Calculated properties

Compound & Symmetry & System & Theory & Remark & Result & observed \\
\hline
Na$_{6}$Cl$_{5}$Br & C2/m, #12 & neutral vacant Cl site (VCl) (site 1 of 3), 36-atom cell & PBEsol & - & M$_{tot}$ per cell 1 μB; largest atomic spin magnetic moment 0.020 μB & - \\
InNbO$_{4}$ (indium niobate) & P2/c, #13 & (001)-oriented surface, 5.2 Å film & PBE & - & EA 4.41 eV & - \\
GeIn$_{2}$Te$_{4}$ & - & neutral Te-on-In antisite (TeIn) in a sheet, 28-atom cell & PBEsol & doubtful & workfunction 4.75 eV & - \\
rock salt zirconium nitride & - & substitutional C impurity at the N site (CN), 12.5% C & LDA & - & mean density of states in a window of roughly ±0.4 eV centred on E$_{F}$ 0.315 states/eV per atom & - \\
θ-Al2O3 & C2/m & (100) surface, 5.8 Å film & HSE06@PBE & - & calculated bandgap 5.98 eV & bulk Al2O3 (θ, C2/m): band gap 7.4 eV \\
Cu3Au-type Ni$_{3}$Mn & - & (111)-oriented surface, 8.1 Å film & PBEsol & - & mean density of states in a window of roughly ±0.2 eV centred on E$_{F}$ 1.215 states/eV per atom; spin polarization near the Fermi level -14.23 %; largest atomic spin magnetic moment 3.519 μB & - \\
MnCrTe$_{2}$ & P$\bar{3}$m1, #164 & - & PBE & - & cell volume per atom 22.6 A^3/atom & - \\
AlInPAs & Pm, #6 & (010)-oriented surface, 6.1 Å film & PBE & doubtful: it includes the strain energy of another functional's geometry & surface energy per unit area 0.68 J/m2 & - \\
Bi$_{2}$GaIn & P$\bar{4}$m2, #115 & (001)-oriented surface, 14.2 Å film & PBE+D4 & doubtful: it includes the strain energy of another functional's geometry & surface energy per unit area 0.48 J/m2 & - \\
Si$_{8}$GeC$_{7}$ & Pm, #6 & - & r²SCAN & - & mean density of states in a window of roughly ±0.4 eV centred on E$_{F}$ 0.096 states/eV per atom & - \\
Sc$_{2}$CSe & P3m1, #156 & (11$\bar{2}$0)-oriented surface, 5.7 Å film & PBE & - & mean NN distance 2.193 Å; separation of the film's two opposite outermost atomic planes 4.591 Å; closest atom–atom distance 1.979 Å & - \\
Bi$_{2}$Te$_{3}$ (bismuth telluride) & R$\bar{3}$m, #166 & 2D sheet, 3 layers & PBE+D4 & - & EA 4.46 eV & Bi2Te3 (R-3m): electron affinity 5.2 eV \\
CaZrO$_{3}$ (calcium zirconate) & P3m1, #156 & (11$\bar{2}$0)-oriented surface, 7.1 Å film & PBEsol & - & EA 1.10 eV & - \\
InGaAl2O6 & R32 & - & SevenNet-0 (machine-learned potential) & - & cell volume per atom 10.2 A^3/atom & - \\
ZrHf$_{4}$S$_{10}$ & C2/m, #12 & 2D sheet, 1 layer & MACE-MPA-0+D3(BJ) (machine-learned potential) & - & formation energy -1.60 eV per atom & - \\
Cd2HgS2Te & P3m1 & - & Stillinger-Weber (force field) & - & C$_{44}$ 24.93 GPa; Poisson's ratio ν$_{H}$ in the Hill approximation 0.289; polycrystalline longitudinal sound velocity 3.759 km/s; aggregate shear-wave velocity V$_{S}$ 2.047 km/s; Debye temperature (elastic) 225.3 K & - \\
WSiC$_{2}$ & R3m, #160 & (11$\bar{2}$0)-oriented surface, 6.2 Å film & PBEsol & - & surface energy per unit area 2.21 J/m2 & - \\
ZrTaC2 & R-3m & B substituting for C, 1 in 14 & RPBE & - & mean density of states in a window of roughly ±0.4 eV centred on E$_{F}$ 0.275 states/eV per atom & - \\
H$_{4}$Pb$_{2}$CuO$_{4}$Br$_{2}$ & P4mm, #99 & - & SevenNet-0 (machine-learned potential) & - & shear modulus (VRH average) 9.94 GPa; Young's modulus (Voigt–Reuss–Hill average) 26.58 GPa; C$_{11}$ 56.00 GPa; C$_{12}$ 20.45 GPa; C$_{13}$ 14.80 GPa; C$_{33}$ 38.57 GPa & - \\
MnP-type PtGe & Pnma & Ga substituting for Ge, 1 in 16 & PBEsol & - & energy of substitution -0.57 eV & - \\
WNb & Cmme, #67 & (010)-oriented surface, 4.5 Å film & PBEsol & - & mean density of states in a window of roughly ±0.2 eV centred on E$_{F}$ 1.240 states/eV per atom & - \\
RhAsI & P3m1 & sheet, 2 layers & PBE+D3(BJ) & doubtful & workfunction 4.55 eV & - \\
Sr2NbTiO6 & P4/mmm & neutral O vacancy (next to 2 Nb), 30-atom cell & PBEsol & - & mean density of states in a window of roughly ±0.4 eV centred on E$_{F}$ 0.272 states/eV per atom & - \\
Pt$_{3}$Se$_{2}$S$_{4}$ & - & 2D sheet & GFN1-xTB (tight binding) & doubtful & conduction-band effective mass 0.63 m0 & - \\